{"formula": "amorphous InGaZnO4 (cooled at 270 K/ps)", "case": "O atom (bonded to 1 In, 1 Ga and 1 Zn; 3.90 Å from the defect) at an O vacancy (charge 0; the missing O was bonded to 1 In and 2 Zn; nearest metals Zn at 1.7 Å, Zn at 1.7 Å, In at 2.5 Å, Ga at 3.6 Å and Zn at 3.6 Å)", "xc": "DFT (r2SCAN)", "remark": "not checked against measurements; a learned potential made the glass; with the core hole its sign may differ", "initial-state O 1s core-level binding energy shift relative to the O average in the defect-free film [eV]": -0.37, "initial-state chemical shift of the O 1s XPS binding energy from the same atom's defect-free value [eV]": -0.31}